Calculated properties

Task: estimate the r2SCAN result for YHfNbH3 in P4/nmm, no. 129.
Answer: magnetization M 0.00 Bohr magnetons per atom

Q: What does r2SCAN+rVV10 give for Ba3Mn2Cd4Sb6 in I4/mmm?
A: The magnetization M is 0.00 Bohr magnetons per atom.

Task: estimate the r2SCAN+rVV10 result for Na2Pb5Sn in P4/mmm.
Answer: magnetization M 0.00 Bohr magnetons per atom

Q: What does r2SCAN+D4 give for HoOCl (holmium oxychloride) in P4/nmm, no. 129 (remark: 4f moments left out)?
A: The magnetization M is 0.00 Bohr magnetons per atom.

Q: What does r2SCAN give for Li4Al3Ge3O12Cl in P-43n, no. 218?
A: The magnetization M is 0.00 Bohr magnetons per atom.

Q: What does r2SCAN+D4 give for IBr in Cmcm?
A: The magnetization M is 0.00 Bohr magnetons per atom.

Task: estimate the r2SCAN result for BaTl in Pm-3m, no. 221.
Answer: magnetization M 0.00 Bohr magnetons per atom

Q: What does r2SCAN give for MgPtIr2O6 in Cmmm, no. 65?
A: The magnetization M is 0.16 Bohr magnetons per atom.